| formula | case | method | remark | result |
|---|---|---|---|---|
| surface reaction CH3CH2C_ads → CH3CHC_ads + H_ads on single-crystal Ir(111) | - | rev-vdW-DF2 | not checked against measurements | reaction energy relative to isolated adsorbed species, without coadsorbate interactions 0.07 eV |
| amorphous Hf2Si2O5N2 | reaction Si-O + HF → Si-F + H-O of one molecule with one Si-O bond, at one 1.62 Å bond picked for a low transition state, with the attacked Si bonded to 3 O and 1 N, and the leaving O to 2 Si at an angle of 132° to the bond | rev-vdW-DF2 on r2SCAN+rVV10 geometries | the same calculation in r2SCAN+rVV10 missed its lab check on reaction energies; a learned potential made the glass; other bonds change too; the search is unsure in glasses with a metal; the molecule splits at another bond first; the attacked bond doesn't fully break | reaction energy relative to the gas-phase molecule and the pristine glass (negative = exothermic) -0.65 eV |